Calculations on CrSe$_8$Te$_3$ (No. 164) with DFT-HSE06 yield a magnetization M of 0.17 μB/atom.
Calculations on Al$_3$Fe$_2$Pt (No. 123) (+2% uniaxial strain along [100], other dimensions held) with DFT-HSE06 yield a magnetization M of 0.61 μB/atom.
Calculations on SSe$_7$V$_4$ (No. 156) (spins ferromagnetic) with rSCAN yield a magnetization M of 0.36 μB/atom.
Calculations on Co$_4$HfZr$_3$ (No. 47) with BEEF-vdW (remark: doubtful) yield a magnetization M of 0.41 μB/atom.
With DFT-PBEsol, we obtain for copper aluminate spinel (at 9 GPa) a magnetization M of 0.14 μB/atom.
With WC, we obtain for Mn2N (Pnnm) (+2% biaxial strain in the (001) plane, other dimensions held) a magnetization M of 1.50 μB/atom.
Calculations on BFeNi$_2$ (No. 62) (+0.5% biaxial strain in the (001) plane) with DFT-PBEsol yield a magnetization M of 0.68 μB/atom.
With TASK, we obtain for MoTe$_6$V$_2$ (No. 187) a magnetization M of 0.22 μB/atom.
With AM05, we obtain for AsMnRh (No. 189) (spins parallel) a magnetization M of 1.06 μB/atom.
With DFT-PBEsol, we obtain for GeFe2O4 (Fd-3m) (-3% biaxial strain in the (111) plane, other dimensions held) a magnetization M of 1.14 μB/atom.
With DFT-HSE06, we obtain for CoLu (No. 166) a magnetization M of 0.80 μB/atom.
With MS-PBEl, we obtain for CoFeNi$_2$Pt$_2$ (No. 187) (at 4 GPa) a magnetization M of 1.18 μB/atom.